Simulation summary

At the DFT (r2SCAN) level, V6Cr5Mn in Immm (remark: metallic, and in good metals electrons carry most of the heat) shows a B/G of 2.07, a compressional wave velocity of 5.64 km/s, a S-wave velocity V_S of 3.06 km/s, an average speed of sound of 3.42 km/s, a Debye characteristic temperature of 436 K and a κ_min of 1.2 W/(m·K).
At the DFT (r2SCAN) level, PdAg₂Zn₃ in P4/mmm, tetragonal (remark: metallic, and in good metals electrons carry most of the heat) shows a B/G of 4.11, a compressional wave velocity of 4.05 km/s, a S-wave velocity V_S of 1.74 km/s, an average speed of sound of 1.96 km/s, a Debye characteristic temperature of 237 K and a κ_min of 0.69 W/(m·K).
According to r2SCAN+rVV10, C₈H₆CdClN₃O₃S in P2₁, monoclinic has a B/G of 2.99, a compressional wave velocity of 4.05 km/s, a S-wave velocity V_S of 1.95 km/s, an average speed of sound of 2.19 km/s, a Debye characteristic temperature of 290 K and a κ_min of 0.88 W/(m·K).
At the r2SCAN+rVV10 level, SnP₁₅ in P1̄, triclinic (remark: metallic, and in good metals electrons carry most of the heat) shows a B/G of 1.66, a compressional wave velocity of 4.16 km/s, a S-wave velocity V_S of 2.41 km/s, an average speed of sound of 2.67 km/s, a Debye characteristic temperature of 287 K and a κ_min of 0.65 W/(m·K).
At the r2SCAN+rVV10 level, Cs₂Zn₃SnAs₄ in C222, orthorhombic shows a B/G of 1.75, a compressional wave velocity of 3.29 km/s, a S-wave velocity V_S of 1.88 km/s, an average speed of sound of 2.09 km/s, a Debye characteristic temperature of 208 K and a κ_min of 0.44 W/(m·K).
At the DFT (r2SCAN) level, Pd₆ZnAs in P4/mmm, tetragonal (remark: metallic, and in good metals electrons carry most of the heat) shows a B/G of 4.20, a compressional wave velocity of 4.54 km/s, a S-wave velocity V_S of 1.93 km/s, an average speed of sound of 2.18 km/s, a Debye characteristic temperature of 265 K and a κ_min of 0.78 W/(m·K).
At the DFT (r2SCAN) level, Mg₄RhAgAu₂ in R3̄m, rhombohedral (remark: metallic, and in good metals electrons carry most of the heat) shows a B/G of 2.78, a compressional wave velocity of 4.02 km/s, a S-wave velocity V_S of 1.98 km/s, an average speed of sound of 2.23 km/s, a Debye characteristic temperature of 259 K and a κ_min of 0.68 W/(m·K).
At the DFT (r2SCAN) level, La(SeO4)F in C2/m shows a B/G of 3.40, a compressional wave velocity of 4.31 km/s, a S-wave velocity V_S of 1.98 km/s, an average speed of sound of 2.23 km/s, a Debye characteristic temperature of 258 K and a κ_min of 0.69 W/(m·K).
According to r2SCAN+U, CoSn(BO3)2 in R-3 has a B/G of 2.05, a compressional wave velocity of 7.41 km/s, a S-wave velocity V_S of 4.03 km/s, an average speed of sound of 4.49 km/s, a Debye characteristic temperature of 628 K and a κ_min of 1.9 W/(m·K).
At the r2SCAN+rVV10 level, C₁₃H₁₄ClN₅ in P1̄, triclinic shows a B/G of 2.29, a compressional wave velocity of 3.64 km/s, a S-wave velocity V_S of 1.91 km/s, an average speed of sound of 2.14 km/s, a Debye characteristic temperature of 307 K and a κ_min of 0.96 W/(m·K).
According to DFT (r2SCAN), Sr₂Pd in Pnma, orthorhombic (remark: metallic, and in good metals electrons carry most of the heat) has a B/G of 3.14, a compressional wave velocity of 2.98 km/s, a S-wave velocity V_S of 1.41 km/s, an average speed of sound of 1.58 km/s, a Debye characteristic temperature of 148 K and a κ_min of 0.32 W/(m·K).
According to DFT (r2SCAN), Sr₇W₄O₁₉ in C2/m, monoclinic has a B/G of 2.19, a compressional wave velocity of 5.13 km/s, a S-wave velocity V_S of 2.73 km/s, an average speed of sound of 3.05 km/s, a Debye characteristic temperature of 384 K and a κ_min of 1.1 W/(m·K).